{"formula": "La3CdO", "sg": "Pm-3m", "xc": "MACE-MPA-0 (machine-learned potential)", "remark": "without LO-TO splitting", "highest-frequency Γ mode without LO–TO splitting [1/cm]": 214}
{"formula": "TaRhCu2Ni2", "sg": "Imm2", "xc": "HSE06", "remark": "without LO-TO splitting", "highest-frequency Γ mode without LO–TO splitting [1/cm]": 415}
{"formula": "BaAg2GaSe4", "sg": "I-42m", "xc": "PET-OMAD-S (machine-learned potential)", "remark": "without LO-TO splitting", "highest-frequency Γ mode without LO–TO splitting [1/cm]": 235}
{"formula": "GaAl4As4Sb", "sg": "Imm2", "xc": "MACE-MPA-0 (machine-learned potential)", "remark": "without LO-TO splitting", "highest-frequency Γ mode without LO–TO splitting [1/cm]": 343}
{"formula": "Nb2Co4Pt3", "sg": "P-3m1", "xc": "r²SCAN", "remark": "doubtful; without LO-TO splitting", "highest-frequency Γ mode without LO–TO splitting [1/cm]": 249}
{"formula": "Pb4SnSe2Te3", "sg": "R3m", "xc": "GFN1-xTB (tight binding)", "remark": "without LO-TO splitting", "highest-frequency Γ mode without LO–TO splitting [1/cm]": 200}
{"formula": "YAgPb", "sg": "P6_3/mmc", "xc": "HSE06", "remark": "without LO-TO splitting", "highest-frequency Γ mode without LO–TO splitting [1/cm]": 177}
{"formula": "C4H5N3O2", "sg": "P1", "case": "at p = 6 GPa", "xc": "r2SCAN+D3(BJ)", "remark": "without LO-TO splitting", "highest-frequency Γ mode without LO–TO splitting [1/cm]": 3282}
{"formula": "Rh2CoIn", "sg": "I4/mmm", "xc": "r²SCAN", "remark": "doubtful: the cell isn't fully relaxed; without LO-TO splitting", "highest-frequency Γ mode without LO–TO splitting [1/cm]": 218}
{"formula": "LiZrPtIn", "sg": "P4/nmm", "xc": "MACE-MPA-0 (machine-learned potential)", "remark": "without LO-TO splitting", "highest-frequency Γ mode without LO–TO splitting [1/cm]": 340}
{"formula": "NiAgSn2", "sg": "P21/m", "xc": "PET-OMat-S (machine-learned potential)", "remark": "doubtful: it relaxed to a cell whose proportions differ from the given one's by over 8%; without LO-TO splitting", "highest-frequency Γ mode without LO–TO splitting [1/cm]": 192}
{"formula": "Co2NiIn2", "sg": "R3m", "xc": "GGA-PBEsol", "remark": "without LO-TO splitting", "highest-frequency Γ mode without LO–TO splitting [1/cm]": 225}
{"formula": "TiV2Fe", "sg": "Immm", "xc": "MACE-MPA-0 (machine-learned potential)", "remark": "without LO-TO splitting", "highest-frequency Γ mode without LO–TO splitting [1/cm]": 264}
{"formula": "SbScO3", "sg": "R3m", "xc": "MACE-MPA-0 (machine-learned potential)", "remark": "without LO-TO splitting", "highest-frequency Γ mode without LO–TO splitting [1/cm]": 614}
{"formula": "NaBe4As3", "sg": "P4/mmm", "xc": "BEEF-vdW", "remark": "without LO-TO splitting", "highest-frequency Γ mode without LO–TO splitting [1/cm]": 553}
{"formula": "MgHg3SSe3", "sg": "P3m1", "xc": "LDA", "remark": "without LO-TO splitting", "highest-frequency Γ mode without LO–TO splitting [1/cm]": 306}
{"formula": "In5BP4Sb2", "sg": "Pm", "xc": "PET-OMAD-S (machine-learned potential)", "remark": "without LO-TO splitting", "highest-frequency Γ mode without LO–TO splitting [1/cm]": 640}
{"formula": "Ga2AlAs3", "sg": "Cmc2_1", "case": "Cmc21 ordering, 33% unlike pairs", "xc": "MACE-MPA-0 (machine-learned potential)", "remark": "without LO-TO splitting", "highest-frequency Γ mode without LO–TO splitting [1/cm]": 330}
{"formula": "WPt6Sn", "sg": "P4/mmm", "xc": "HSE06", "remark": "without LO-TO splitting", "highest-frequency Γ mode without LO–TO splitting [1/cm]": 181}
{"formula": "ScPS2", "sg": "C2/c", "xc": "PET-OMAD-S (machine-learned potential)", "remark": "without LO-TO splitting", "highest-frequency Γ mode without LO–TO splitting [1/cm]": 382}
{"formula": "Mn8C", "sg": "Fm-3m", "xc": "MACE-MPA-0 (machine-learned potential)", "remark": "without LO-TO splitting", "highest-frequency Γ mode without LO–TO splitting [1/cm]": 577}
{"formula": "ScPd6Ge2", "sg": "P-62m", "xc": "GGA-PBEsol", "remark": "without LO-TO splitting", "highest-frequency Γ mode without LO–TO splitting [1/cm]": 272}
{"formula": "Ni3GeS4", "sg": "Pmm2", "xc": "SevenNet-l3i5 (machine-learned potential)", "remark": "without LO-TO splitting", "highest-frequency Γ mode without LO–TO splitting [1/cm]": 333}
{"formula": "UIrGa5", "sg": "P4/mmm", "case": "+1.5% [100] uniaxial strain", "xc": "GGA-PBEsol", "remark": "without LO-TO splitting", "highest-frequency Γ mode without LO–TO splitting [1/cm]": 250}
{"formula": "ScMnPt4", "sg": "F-43m", "xc": "SevenNet-0 (machine-learned potential)", "remark": "without LO-TO splitting", "highest-frequency Γ mode without LO–TO splitting [1/cm]": 252}
{"formula": "Co2NbGe2", "sg": "I4/mmm", "xc": "HSE06", "remark": "without LO-TO splitting", "highest-frequency Γ mode without LO–TO splitting [1/cm]": 367}
{"formula": "V4AuAlC2", "sg": "P-6m2", "xc": "HSE06", "remark": "without LO-TO splitting", "highest-frequency Γ mode without LO–TO splitting [1/cm]": 714}
{"formula": "NbTaW4CN5", "sg": "Pm", "xc": "MACE-MPA-0 (machine-learned potential)", "remark": "without LO-TO splitting", "highest-frequency Γ mode without LO–TO splitting [1/cm]": 549}
{"formula": "RbHgBr3", "sg": "Pm-3m", "xc": "optB88-vdW", "remark": "without LO-TO splitting", "highest-frequency Γ mode without LO–TO splitting [1/cm]": 167}
{"formula": "PbN3Cl", "sg": "P21/m", "xc": "PET-OMAD-S (machine-learned potential)", "remark": "without LO-TO splitting", "highest-frequency Γ mode without LO–TO splitting [1/cm]": 2094}
{"formula": "IrCu7", "sg": "P-6m2", "xc": "SevenNet-0 (machine-learned potential)", "remark": "without LO-TO splitting", "highest-frequency Γ mode without LO–TO splitting [1/cm]": 248}
{"formula": "Ni5AgCu4Al2", "sg": "Cm", "xc": "MACE-MPA-0 (machine-learned potential)", "remark": "without LO-TO splitting", "highest-frequency Γ mode without LO–TO splitting [1/cm]": 294}